Task: estimate the r2SCAN result for interstitial N at the Σ5 (310)[001] symmetric tilt grain boundary in bcc Mo (one N atom per 0.31 nm² of boundary, pulled along its normal at 0 K with the lateral lattice held, 52-site bicrystal 5.2 Å across at its narrowest with boundaries 13 Å apart, strain counted from the clean bicrystal's length) (remark: not fully relaxed).
Answer: radius of the largest cavity at a strain of 15%, from its centre to the nearest nucleus 3.1 Å and maximum lateral displacement between neighbouring atoms at 15% strain 2.4 Å

Task: estimate the r2SCAN result for diffusion of the interstitial C along the Σ11 (113)[1-10] symmetric tilt grain boundary in L12 Al3Sc (remark: not checked against measurements).
Answer: energy change on moving the defect from bulk Al3Sc to the boundary (negative if energetically favourable) -0.43 eV

Task: estimate the r2SCAN+rVV10 result for the reaction Zr* + F* + Hacnac(g) → Zr(acnac)* + HF(g) (acnac = 4-iminopent-2-en-2-olate) at a top Zr atom (originally bonded to 6 F; already out on the surface, 6.4 Å from its lattice site) on fluorinated m-ZrO2(-111) with 18.0 F/nm² (surface: rebuilt, cell area: 1.33 nm²) (remark: not checked against measurements; includes a rearrangement of the surface; the surface has many rebuilt forms, and lower ones may exist; the surface is metastable, as it has a lower form).
Answer: energy change on ligand uptake -0.97 eV

Q: What does HSE06 give for Sr on Zr's site next to Ta on Zr's site in monoclinic ZrO2 (P21/c) (charge -2, spin 1/2, about C1 symmetry, nucleus: Zr with 7 O at 2.06 to 2.27 Å, 3.42 Å from the atom with the most spin)?
A: The Voronoi spin population of the atom is 0.012 electrons, the integrated s spin density inside the atomic PAW sphere is 0.003 electrons and the d-orbital spin population in the atom's PAW sphere is 0.009 electrons.

Q: What does r2SCAN+rVV10 give for the etch step (*O)2SiF2 + SF4(g) → (*O)SiF3 + *OSF3 (SF4 breaking the Si-O back bond; once the site has reacted with 1 HF) on amorphous SiO2 surface bearing 4.1 OH per square nanometer (Si site with initial bond lengths Si-F 1.57, 1.58 Å and Si-O 1.59, 1.61 Å, breaking the 1.61 Å bond, 1.45 nm² cell) (remark: not checked against measurements; one patch of a glass that a learned potential made; one site of one small amorphous model; the surface is metastable, as it has a lower form)?
A: The adsorption energy ΔE_ads of the unreacted species (more negative = more strongly bound) is -0.61 eV, the reaction energy ΔEr (product relative to isolated reactants) is -0.38 eV and the ΔE_rxn (separated reactants → product, best site found) is -0.84 eV.

Task: estimate the r2SCAN with HSE06 band edges result for a Li atom occupying a C lattice site in Si2CN4 (Aea2).
Answer: zero-phonon transition energy for electron capture by the q = +1 defect 2.91 eV, dFC (electron capture, initial charge state +1) 1.46 eV and photoluminescence linewidth at 300 K for recombination of a conduction-band electron with the defect in charge state +1 0.85 eV

Task: estimate the r2SCAN result for an O atom (bonded to 2 In and 1 Ga; 2.71 Å from the defect) at interstitial H (charge +1; as a hydroxyl; nearest metals Ga at 2.3 Å, Ga at 2.6 Å, In at 2.7 Å, Zn at 3.2 Å and In at 3.2 Å) in In-Ga-Zn oxide (amorphous, 4:1:1 metal atomic ratio) (remark: such values missed their lab check; a learned potential made the glass).
Answer: ¹⁷O C_Q 3.38 MHz and η (EFG) 0.37

Task: estimate the DD-RSH-CAM result for Br on S's site in 3R-MoS2 (R3m) (on the 3a site with 3 Mo neighbours at a mean 2.40 Å) (remark: this method missed its lab check).
Answer: most positive stable charge state 1 e